Simulation summary

cristobalite-like GeSe2 (I-42d), interstitial P
functional: r²SCAN+rVV10
remark: the guest may have taken a host atom's site
minimum P–Se interatomic distance in charge state +1: 2.25 Å